DFT results

With r²SCAN+rVV10, we obtain for zirconium selenide (ZrSe<sub>3</sub>) (P2<sub>1</sub>/m) a largest phonon frequency in the Brillouin zone of 315 cm⁻¹, a highest zone-centre LO frequency of 306 cm⁻¹, an average phonon frequency ⟨ω⟩ of 156 cm⁻¹, a Debye temperature from the mean lattice vibrational frequency of 298 K, a largest gap in the vibrational density of states (VDOS) of 39 cm⁻¹ and a zero-point energy (ZPE) of 28.9 meV/atom. Calculations on silver chromium fluoride (AgCrF<sub>6</sub>) (P-1) with r²SCAN+U yield a largest phonon frequency in the Brillouin zone of 723 cm⁻¹, a highest zone-centre LO frequency of 723 cm⁻¹, an average phonon frequency ⟨ω⟩ of 294 cm⁻¹, a Debye temperature from the mean lattice vibrational frequency of 563 K, a largest gap in the vibrational density of states (VDOS) of 24 cm⁻¹ and a zero-point energy (ZPE) of 54.6 meV/atom. With r²SCAN, we obtain for trigonal C6Cd2N6Os (P-31m, #162) a largest phonon frequency in the Brillouin zone of 2169 cm⁻¹, an average phonon frequency ⟨ω⟩ of 546 cm⁻¹, a Debye temperature from the mean lattice vibrational frequency of 1047 K, a largest gap in the vibrational density of states (VDOS) of 1429 cm⁻¹, a zero-point energy (ZPE) of 101.5 meV/atom and a constant-volume specific heat (Cv, 298 K) of 0.457 J/g·K. Calculations on chalcopyrite AgGaSe2 (I-42d) with r²SCAN+rVV10 yield a largest phonon frequency in the Brillouin zone of 268 cm⁻¹, a highest zone-centre LO frequency of 268 cm⁻¹, an average phonon frequency ⟨ω⟩ of 140 cm⁻¹, a Debye temperature from the mean lattice vibrational frequency of 269 K, a largest gap in the vibrational density of states (VDOS) of 31 cm⁻¹ and a zero-point energy (ZPE) of 26.1 meV/atom. As measured, AgGaSe2 (I-42d) has a Debye temperature of 156 K (chalcopyrite). Calculations on Heusler ScPd<sub>2</sub>In (Fm-3m) with r²SCAN yield a largest phonon frequency in the Brillouin zone of 232 cm⁻¹, an average phonon frequency ⟨ω⟩ of 127 cm⁻¹, a Debye temperature from the mean lattice vibrational frequency of 244 K, a largest gap in the vibrational density of states (VDOS) of 41 cm⁻¹, a zero-point energy (ZPE) of 23.6 meV/atom and a constant-volume specific heat (Cv, 298 K) of 0.258 J/g·K. Calculations on high-temperature BaSiO<sub>3</sub> with r²SCAN yield a largest phonon frequency in the Brillouin zone of 1080 cm⁻¹, a highest zone-centre LO frequency of 1080 cm⁻¹, an average phonon frequency ⟨ω⟩ of 415 cm⁻¹, a Debye temperature from the mean lattice vibrational frequency of 796 K, a largest gap in the vibrational density of states (VDOS) of 138 cm⁻¹ and a zero-point energy (ZPE) of 77.1 meV/atom. With r²SCAN, we obtain for LiMoO2(PO4) (P21/c) a largest phonon frequency in the Brillouin zone of 1151 cm⁻¹, a highest zone-centre LO frequency of 1143 cm⁻¹, an average phonon frequency ⟨ω⟩ of 470 cm⁻¹, a Debye temperature from the mean lattice vibrational frequency of 902 K, a largest gap in the vibrational density of states (VDOS) of 207 cm⁻¹ and a zero-point energy (ZPE) of 87.4 meV/atom. With r²SCAN+U, we obtain for iron oxide (Fe<sub>3</sub>O<sub>4</sub>) (Cmcm) a largest phonon frequency in the Brillouin zone of 625 cm⁻¹, an average phonon frequency ⟨ω⟩ of 330 cm⁻¹, a Debye temperature from the mean lattice vibrational frequency of 633 K, a largest gap in the vibrational density of states (VDOS) of 0 cm⁻¹, a zero-point energy (ZPE) of 61.4 meV/atom and a constant-volume specific heat (Cv, 298 K) of 0.600 J/g·K. When Fe3O4 (Fd-3m) is measured, the Debye temperature is 548 K (298 K, IR absorption).